Computed values

ordered Hf0.75Zr0.25N in Cmmm, orthorhombic by PW91 -> average DOS within approximately ±0.2 eV of the Fermi level 0.319 states/eV per atom
SiSCl2 in C2/m, monoclinic by rVV10 -> average DOS within approximately ±0.2 eV of the Fermi level 0.228 states/eV per atom